First-principles data

Q: What does transition-state theory on r²SCAN+rVV10 give for the reaction Hf(NMe2)4 → C8H23HfN4* + H* (by C-H scission; Hf(NMe2)4 = tetrakis(dimethylamido)hafnium) at a full inhibitor layer of pyridine (bound by pyridine → C5H4N* + ½ H2; 4.6 per nm²) on Mo (110), bare (1.54 nm² surface unit cell, gas-phase pressure of 10 Pa) (remark: not checked against measurements; with estimated vibrations)?
A: The Arrhenius activation energy of the surface reaction starting from the adsorbed state at 250 °C is 1.94 eV, the log10(ν / s⁻¹) of the reaction out of the adsorbed state at 250 °C is 9.1, the log10 of the forward rate constant from the adsorbed state (s⁻¹) at 250 °C is -9.6 and the lg of the reactive collision probability at the surface at 250 °C is -23.0.